Compound	Symmetry	System	Theory	Remark	Conduction band minimum below the vacuum level [eV]	experiment
diamond (C)	-	(111) facet, H-capped slab of thickness 4.1 Å	HSE06@PBE	-	0.85	-
(110)-oriented AlAs surface	-	8.0 Å thin film	r2SCAN+D3(BJ)	-	4.15	AlAs (zincblende, F-43m): electron affinity = 3.5 eV (298 K)
HfSnO4	Cmmm	(100) surface, 13.6 Å film	DFT (PBE)	-	5.99	-
Sb₂Se₃	No. 62	two-dimensional (2D) nanosheet, 1 monolayer	HSEsol	-	4.30	Sb2Se3 (Pnma): electron affinity = 4.15 eV
(010)-oriented HfO₂ surface	No. 29	5.0 Å thin film	DFT (LDA)	-	4.31	HfO2 (phase not stated): electron affinity = 2.5 eV
(112̄0)-oriented ZnCdSe₂ surface	No. 156	10.3 Å thin film	DFT (PBEsol)	-	4.16	-
InTeI	-	antimony substitutional on tellurium (SbTe) in a sheet, with 12.5% antimony	HSE06@PBE	doubtful	5.37	-
(110)-oriented zinc-blende AlP surface	No. 216	17.4 Å thin film	DFT (r2SCAN)	-	4.54	-
(110)-oriented Ge₃Sn surface	No. 12	H-capped slab of thickness 8.0 Å	DFT (r2SCAN)	-	3.49	-
(100)-oriented ZrHfO₄ surface	No. 59	7.1 Å thin film	HSE06@PBE	-	1.60	-
cubic Ag2O	Pn-3m	(111) surface, 8.2 Å film	DFT (PBEsol)	-	4.58	-
ZrSnS4	-	sheet	LAK	-	6.11	-
(112̄0)-oriented CdSe surface	No. 194	4.1 Å thin film	DFT (PBE)	-	4.76	CdSe (wurtzite, P63mc): electron affinity = 4.95 eV (300 K)
(110)-oriented cubic BP surface	-	8.0 Å thin film	DFT (PBEsol)	-	5.22	-
BiSbS₃	No. 160	two-dimensional (2D) nanosheet, 2 layers thick	PBE+D3(BJ)	doubtful	5.19	-
MgTiO3	-	neutral Mg-on-Ti antisite in a sheet, 30-atom cell	DFT (PBEsol)	doubtful	4.87	-